ThSi2-type yttrium disilicide
functional: r2SCAN+rVV10
shear modulus μ: 22 GPa
Young's modulus E: 60 GPa

orthorhombic NdRh2As (Cmcm)
functional: r²SCAN
shear modulus μ: 54 GPa
Young's modulus E: 145 GPa

Fe2TiO5 (P-1)
functional: r²SCAN
shear modulus μ: 60 GPa
Young's modulus E: 155 GPa

orthorhombic K2TiTeS2 (Cmcm)
functional: r2SCAN+rVV10
shear modulus μ: 15 GPa
Young's modulus E: 38 GPa

tetragonal Y4AsSe3 (I4/mmm)
functional: r²SCAN
shear modulus μ: 44 GPa
Young's modulus E: 113 GPa

orthorhombic Rh3Si4 (Pnma)
functional: r²SCAN
shear modulus μ: 101 GPa
Young's modulus E: 258 GPa

trigonal In2Ga4O9 (P-3c1)
functional: r2SCAN+rVV10
shear modulus μ: 86 GPa
Young's modulus E: 227 GPa

rhombohedral Fe53Ni (R32)
functional: r²SCAN
shear modulus μ: 53 GPa
Young's modulus E: 144 GPa

triclinic SrTi7Ta8C16 (P-1)
functional: GGA-PBEsol
shear modulus μ: 199 GPa
Young's modulus E: 483 GPa

Ti4Ni4Ge7 (I4/mmm)
functional: r²SCAN
shear modulus μ: 86 GPa
Young's modulus E: 220 GPa

LiPr2(CN2)2F3 (C2/c)
functional: r²SCAN
shear modulus μ: 42 GPa
Young's modulus E: 111 GPa

orthorhombic Y2Pt (Pnma)
functional: r²SCAN
shear modulus μ: 25 GPa
Young's modulus E: 66 GPa

monoclinic HfZr2C2 (C2/m)
functional: r²SCAN
shear modulus μ: 114 GPa
Young's modulus E: 279 GPa

monoclinic ordered Ba0.5Ca0.5Sb2 (Pm)
functional: r2SCAN+rVV10
shear modulus μ: 20 GPa
Young's modulus E: 51 GPa

cubic TiNb4Mo3 (Im-3m)
functional: r²SCAN
shear modulus μ: 32 GPa
Young's modulus E: 91 GPa

orthorhombic carbon disulphide (Cmce)
functional: r2SCAN+rVV10
shear modulus μ: 3 GPa
Young's modulus E: 8 GPa

trigonal PdThTe2 (P3m1)
functional: r2SCAN+rVV10
shear modulus μ: 12 GPa
Young's modulus E: 32 GPa

orthorhombic BaCa2Au4 (Immm)
functional: r2SCAN+rVV10
shear modulus μ: 21 GPa
Young's modulus E: 56 GPa

cubic BiPtS (P2_13)
functional: r²SCAN
shear modulus μ: 36 GPa
Young's modulus E: 97 GPa

tetragonal Ba2SrTi2O7 (I4/mmm)
functional: r2SCAN+rVV10
shear modulus μ: 70 GPa
Young's modulus E: 179 GPa

rhombohedral Nb7Rh6 (R-3m)
functional: r²SCAN
shear modulus μ: 107 GPa
Young's modulus E: 279 GPa

triclinic Fe3Al3Sn2 (P-1)
functional: r²SCAN
shear modulus μ: 56 GPa
Young's modulus E: 141 GPa

monoclinic Na2CdGe2Se6 (Cc)
functional: r2SCAN+rVV10
shear modulus μ: 11 GPa
Young's modulus E: 30 GPa

monoclinic LaSbS3 (P2_1/c)
functional: r2SCAN+D4
shear modulus μ: 6 GPa
Young's modulus E: 17 GPa